Computed values

gaseous V(iPr)Cl2, name: dichloro(isopropyl)vanadium by ωB97M-V//ωB97X-D3(BJ) (remark: not checked against measurements) -> adiabatic ionisation energy 8.15 eV
amorphous Ga<sub>2</sub>O<sub>3</sub>, Ga atom (bonded to 4 O; 2.77 Å from the defect) at interstitial H (charge +1; as a hydroxyl; nearest metals Ga at 2.5 Å, Ga at 2.7 Å, Ga at 2.8 Å, Ga at 2.8 Å and Ga at 2.8 Å) by LAK on r²SCAN geometries (remark: such values missed their lab check; a learned potential made the glass) -> ⁷¹Ga quadrupole coupling constant (C_Q) 25.5 MHz